compound  symmetry  case  method  remark  result
AlGa3O6  No. 8  -0.5% biaxial strain in the (100) plane  DFT-PBE  -  energy relative to the unstrained structure 0.441 meV per atom; average in-plane stress (σxx + σyy)/2 (tensile > 0) -1.220 GPa
W2LaNaO8  No. 82  +1% uniaxial strain along [001]  PET-OMat-S (machine-learned potential)  -  energy relative to the unstrained structure 0.334 meV per atom; uniaxial stress σ (positive in tension) 0.753 GPa
alpha-CsCl  Pm-3m  +1.5% biaxial strain in the (001) plane, other dimensions held  PET-OMat-S (machine-learned potential)  -  energy relative to the unstrained structure 1.931 meV per atom; average in-plane stress (σxx + σyy)/2 (tensile > 0) 0.535 GPa
NiPtV  No. 15  -1.2% biaxial strain in the (001) plane  SevenNet-0 (machine-learned potential)  -  energy relative to the unstrained structure 4.208 meV per atom; average in-plane stress (σxx + σyy)/2 (tensile > 0) -4.476 GPa
NiAuSn6Bi2  C2  -2.25% biaxial strain in the (010) plane  DFT-PBEsol  doubtful  energy relative to the unstrained structure 9.675 meV per atom
Zr3GeO8  I-42m  -1% uniaxial strain along [110]  DFT-PBE  -  energy relative to the unstrained structure 0.983 meV per atom; uniaxial stress σ (positive in tension) -2.642 GPa
Cd2SSe  No. 156  +1% uniaxial strain along [0001]  DFT-PBEsol  -  energy relative to the unstrained structure 0.479 meV per atom; uniaxial stress σ (positive in tension) 0.651 GPa
Ni5S8  C2/m  +2% biaxial strain in the (001) plane, other dimensions held  MACE-MPA-0 (machine-learned potential)  -  energy relative to the unstrained structure 6.562 meV per atom; average in-plane stress (σxx + σyy)/2 (tensile > 0) 3.171 GPa